Simulation summary

* YC6 (Pm-3m), fixed YB6 cell: PBEsol average DOS within approximately ±0.2 eV of the Fermi level 0.310 states/eV per atom
* Sr2SnRuO6 (I4/m): LDA average DOS within approximately ±0.2 eV of the Fermi level 0.508 states/eV per atom, degree of spin polarisation around E_F -93.43 %, largest local spin magnetic moment μ_spin 1.369 μ_B